CeHg2In3Br6 [C2/m] was studied in r2SCAN+U, where its first-neighbor distance r(Hg–In) equals 2.83 Å and its first-neighbor distance r(Ce–Br) equals 2.92 Å.
Within r2SCAN+rVV10 shifted to the HSE06 gap, triclinic GdPSe3S [P-1] is found to have a principal index of refraction at λ = 589 nm with vibration direction 40° from c of 2.59, a n (λ = 589 nm, E at 36° to b) of 2.69 and a refractive index at 589 nm in a direction 12° from the a axis of 2.80.
Within r2SCAN+U, monoclinic KFeTi2O6 [C2/c] is found to have a 2p orbital population per O atom (occupied states) of 5.0 and an oxygen 2p band centre (filled states only, valence band top at zero) of -2.02 eV.
orthorhombic Hf3Mn4Si4 [Immm] was studied in r²SCAN, where its 5d orbital population per Hf atom (occupied states) equals 3.2, its centroid of the occupied Hf 5d PDOS (EF = 0) equals -2.66 eV, its 3d orbital population per Mn atom (occupied states) equals 5.8, its centroid of the occupied Mn 3d PDOS (EF = 0) equals -2.58 eV, its 3p orbital population per Si atom (occupied states) equals 3.2 and its centroid of the occupied Si 3p PDOS (EF = 0) equals -3.64 eV.
triclinic Ba10Cu5O17 [P-1] was studied in r²SCAN, where its single-crystal elastic constant C45 equals -2.6 GPa, its single-crystal elastic constant C46 equals 1.6 GPa and its single-crystal elastic constant C56 equals 1.7 GPa.
Within HSE, Rb2TiI2Cl4 [I4/mmm] is found to have a computed minimum vertical gap between the valence and conduction bands of 2.43 eV, a computed electronic band gap Eg with SOC included of 2.16 eV and a computed Eg^dir (with SOC) of 2.18 eV.
Within r2SCAN+rVV10, triclinic C10H13BiCl2O2 [P-1] is found to have a V/N of 10.8 Å³ per atom.
trigonal Bi3PoCl7 [P3m1] was studied in r2SCAN+rVV10, where its computed band gap equals 2.46 eV.
Within r²SCAN, orthorhombic BaCu3O4 [Cmmm] is found to have an electron effective mass mn* (density of states) of 6.0 m0, a conduction band effective density of states Nc at 300 K of 3.7e+20 cm^-3, a separation between the lowest conduction band and the next one of the same spin of 0.04 eV, an effective mass (holes) of 1.1 m0, a density of states effective mass of holes of 3.8 m0 and a Nv at 300 K of 1.9e+20 cm^-3.
rhombohedral CaBi2O4 [R-3m] was studied in r2SCAN+rVV10, where its computed band gap equals 2.55 eV.
Within r²SCAN, PtCuAgIn [F-43m] is found to have an unscreened intraband plasma energy of 8.07 eV, a ħω of the lowest plasmon of 11.90 eV, a LSPR quality factor −ε′/ε″ (λ = 633 nm) of 1.6, a fraction of incident sunlight absorbed by an opaque specimen of 23 %, a light transmittance τv of a 10 nm layer of 49 % and an interband ε2 averaged over 800–2500 nm of 17.
tetragonal TiFeGe [I4/mmm] was studied in r²SCAN, where its ρλ product along the least favorable axis equals 15.5 ×10⁻¹⁶ Ω m² and its current spin polarization equals 25 %.
trigonal Li2IrAgH6 [P-3m1] was studied in r²SCAN, where its conduction-band effective mass equals 0.50 m0.
orthorhombic BaSrAuGe2Si [Fmmm] was studied in r²SCAN, where its first-neighbor distance r(Ge–Si) equals 2.44 Å, its first-neighbor distance r(Au–Si) equals 2.49 Å, its first-neighbor distance r(Sr–Si) equals 3.42 Å and its first-neighbor distance r(Ba–Au) equals 3.45 Å.
triclinic PbSbO(PO4) [P-1] was studied in r²SCAN, where its electron effective mass mn* (density of states) equals 0.83 m0, its conduction band effective density of states Nc at 300 K equals 1.9e+19 cm^-3, its energy distance from the lowest conduction band to the next equals 0.86 eV, its effective mass (holes) equals 1.5 m0, its density of states effective mass of holes equals 1.7 m0 and its Nv at 300 K equals 5.5e+19 cm^-3.
Within r²SCAN, Mg2NiIrAs2 [Ibam] is found to have a V/N of 16.3 Å³ per atom.
Within r2SCAN+rVV10, monoclinic AgAuH2F8 [C2/m] is found to have an energy above hull (E_hull) of 53 meV/atom, a cohesive energy (E_coh) of 2.87 eV atom⁻¹, a ρ of 5.17 g/cm3 and an E_form (SOC) of -1.332 eV atom⁻¹.
Within r²SCAN, cubic LiEu4B3N6 [Im-3m] is found to have a 5d orbital population per Eu atom (occupied states) of 1.0, a centroid of the occupied Eu 5d PDOS (EF = 0) of -4.97 eV, a 4f orbital population per Eu atom (occupied states) of 6.9, a centroid of the occupied Eu 4f PDOS (EF = 0) of -0.39 eV, a 2p orbital population per B atom (occupied states) of 1.5 and a centroid of the occupied B 2p PDOS (EF = 0) of -5.85 eV.
rhombohedral Cs2Rb2BeAs2 [R-3m] was studied in r2SCAN+rVV10, where its electron effective mass mn* (density of states) equals 0.30 m0, its conduction band effective density of states Nc at 300 K equals 4.1e+18 cm^-3, its energy distance from the lowest conduction band to the next equals 1.38 eV, its effective mass (holes) equals 1.7 m0, its density of states effective mass of holes equals 3.6 m0 and its Nv at 300 K equals 1.7e+20 cm^-3.
triclinic Gd2NBr3 [P-1] was studied in r2SCAN+rVV10, where its conduction-band effective mass equals 8.10 m0.
Cu2PtSi [Imm2] was studied in r²SCAN, where its N(EF) with SOC equals 0.38 per eV per atom and its binding energy per atom relative to free atoms (SOC included) equals 4.65 eV atom⁻¹.
MoPd6Cu [P4/mmm] was studied in r²SCAN, where its V/N equals 14.5 Å³ per atom.
hexagonal Y3Fe3Bi [P63/m] was studied in r²SCAN, where its formation energy per atom equals -0.25 eV atom⁻¹.
monoclinic AgBO2 [Cc] was studied in r²SCAN, where its 4d orbital population per Ag atom (occupied states) equals 9.8, its silver 4d band centre (filled states only, valence band top at zero) equals -3.02 eV, its 2p orbital population per B atom (occupied states) equals 1.1, its boron 2p band centre (filled states only, valence band top at zero) equals -6.75 eV, its 2p orbital population per O atom (occupied states) equals 5.0 and its oxygen 2p band centre (filled states only, valence band top at zero) equals -4.95 eV.